r2SCAN+rVV10 predicts that an F atom (bonded to Ge of the surface) of reacted XeF2 (split into Xe (with no bond to the surface) and 2 × F (on Ge)) on Ge(100)-(2×1) with one OH and one H coadsorbed on each dimer in a non-alternating arrangement along the row (adsorption density 0.78 nm⁻²) (remark: other products may be lower) has a length of the F-Ge bond to the substrate of 1.79 angstrom and a vertical position with respect to the top non-H surface atom prior to adsorption of -1.0 angstrom.